Calculated properties

gaseous LaCl3(thf), name: trichloro(tetrahydrofuran)lanthanum
functional: ωB97X-D3(BJ)
Hirshfeld charge on the La atom: 0.74 e
Hirshfeld charge on each Cl atom: -0.35 e
Hirshfeld charge on the tetrahydrofuran ligand: 0.32 e